First-principles data

4H-SiC, oxygen replacing carbon (OC), 4H phase, 1×10²⁰ cm⁻³ defects on C h sites, charge state +1, 1 unpaired spin each, without free-carrier scattering, orientationally averaged by r2SCAN + T-matrix and Boltzmann transport (remark: this method missed its lab check on dopants that give free carriers; the defect's scattering is probably a little low; leaves out scattering by the defect's spin or reorientation) -> lattice contribution to thermal conductivity at 300 K including boundary scattering with L$_{b}$ = 20 nm 24.6 W/(m·K), lattice contribution to thermal conductivity at 300 K including boundary scattering with L$_{b}$ = 100 nm 51.8 W/(m·K), lattice contribution to thermal conductivity at 300 K including boundary scattering with L$_{b}$ = 1000 nm 98.0 W/(m·K)